Task: estimate the M06-SX result for orthorhombic AsCsS3 (Immm, no. 71) (remark: doubtful).
Answer: electron effective mass 1.61 m_e

Q: What does PBEsol give for P2-type CoNaO2 (shear strain of +1.5% between the [1-100] and [0001] directions) (remark: doubtful)?
A: The electron effective mass is 1.05 m_e.